Simulation summary

Within r2SCAN, TiAl2 (space group I4/mmm) is found to have a DOS within ~0.2 eV of EF of 0.459 states/eV per atom, an average band velocity magnitude at EF of 5.022 10⁵ m/s, a free-carrier plasma energy averaged over all directions of 4.842 eV, an ab-plane unscreened plasma frequency of 5.054 eV, a bare c-axis plasma frequency ωp,c of 4.386 eV and an orientation-averaged ρλ product of 13.13 10⁻¹⁶ Ω m².